Simulation summary

Task: estimate the DFT-HSE06 result for substitutional Hf on the Pd site in trigonal Pd<sub>2</sub>In<sub>3</sub> (P-3m1, No. 164) (1 of 12 replaced) (remark: doubtful).
Answer: substitutional energy 2.51 eV

Q: What does DFT-r2SCAN give for substitutional O on the N site (site 3 of 3) in trigonal Sc<sub>3</sub>In<sub>2</sub>AlN<sub>6</sub> (P-3m1, No. 164) (1 of 18 replaced)?
A: The substitutional energy is -1.80 eV.

Q: What does DFT-HSE06 give for Zr substituting for Ir in IrGe4 (P3121) (1 in 6) (remark: doubtful: it includes the strain energy of another functional's geometry)?
A: The substitutional energy is 2.47 eV.

Q: What does DFT-HSE06 give for substitutional Br on the Si site in β-WSi<sub>2</sub> (1 of 18 replaced) (remark: doubtful: it includes the strain energy of another functional's geometry)?
A: The substitutional energy is 6.14 eV.

Task: estimate the PET-OMat-S (machine-learned potential) result for substitutional Sb on the Pd site (4-fold site) in trigonal Pd<sub>2</sub>Si (P31m, No. 157) (1 of 18 replaced).
Answer: substitutional energy 3.31 eV

Q: What does DFT-r2SCAN give for substitutional Ni on the Ir site in tetragonal Fe<sub>3</sub>Ir (P4/mmm, No. 123) (1 of 8 replaced)?
A: The substitutional energy is 0.56 eV.

Task: estimate the r²SCAN+rVV10 result for N substituting for O (next to 2 Sb and 1 Sc) in ScSbO4 (C2/c) (1 in 16).
Answer: substitutional energy 4.83 eV

Q: What does MS0 give for substitutional Te on the P site in hexagonal Ti<sub>2</sub>PBi (P6<sub>3</sub>/mmc, No. 194) (1 of 8 replaced) (remark: doubtful: it includes the strain energy of another functional's geometry)?
A: The substitutional energy is 1.86 eV.

Task: estimate the MACE-MPA-0 (machine-learned potential) result for substitutional Li on the Zn site in rhombohedral SrNiCuZn (R3m, No. 160) (1 of 8 replaced).
Answer: substitutional energy 0.70 eV

Q: What does DFT-r2SCAN give for substitutional K on the Hf site in tetragonal HfNi<sub>2</sub>Si<sub>2</sub> (I4/mmm, No. 139) (1 of 5 replaced)?
A: The substitutional energy is 4.11 eV.

Q: What does DFT-r2SCAN give for substitutional Cl on the O site in trigonal Ag<sub>5</sub>Pb<sub>2</sub>O<sub>6</sub> (P-31m, No. 162) (1 of 12 replaced) (remark: doubtful: two programs disagree under PBEsol)?
A: The substitutional energy is 0.63 eV.

Q: What does HSE06+D3(BJ) give for substitutional Bi on the Te site (next to 1 Hg and 3 Zn) in monoclinic HgZnSTe (P2, No. 3) (1 of 6 replaced)?
A: The substitutional energy is 1.95 eV.